First-principles data

crystal, space group, theory, result
K2Cu2PuSe4, C2/m, r²SCAN+rVV10, "sizes of spin moments (with spin-orbit coupling, Pu) 4.13 μB"
Ac3Cu2RuO9, C2/m, r2SCAN meta-GGA, "sizes of spin moments (with spin-orbit coupling, Cu) 0.52 μB; sizes of spin moments (with spin-orbit coupling, Ru) 1.53 μB"
K3U2ZrS6, C2/m, r²SCAN+rVV10, "sizes of spin moments (with spin-orbit coupling, U) 2.32 μB; sizes of spin moments (with spin-orbit coupling, Zr) 0.53 μB"
Hf2MnFe, Fm-3m, r2SCAN meta-GGA, "sizes of spin moments (with spin-orbit coupling, Hf) 0.46 μB; sizes of spin moments (with spin-orbit coupling, Mn) 3.35 μB; sizes of spin moments (with spin-orbit coupling, Fe) 2.23 μB; net spin moment (with spin-orbit coupling) 3.72 μB per formula unit"
CoNiIr, Cmcm, r2SCAN meta-GGA, "sizes of spin moments (with spin-orbit coupling, Co) 2.02 μB; sizes of spin moments (with spin-orbit coupling, Ni) 0.86 μB; sizes of spin moments (with spin-orbit coupling, Ir) 0.67 μB; net spin moment (with spin-orbit coupling) 3.39 μB per formula unit"
IrF6, Pnma, r²SCAN+rVV10, "sizes of spin moments (with spin-orbit coupling, Ir) 1.15 μB; sizes of spin moments (with spin-orbit coupling, F) 0.18 μB"
NiUCl6, C2/m, r²SCAN+U+rVV10, "sizes of spin moments (with spin-orbit coupling, Ni) 1.67 μB; sizes of spin moments (with spin-orbit coupling, U) 1.72 μB; net spin moment (with spin-orbit coupling) 0.11 μB per formula unit"
NiP2TeO8, P-1, r²SCAN+U, "sizes of spin moments (with spin-orbit coupling, Ni) 1.68 μB"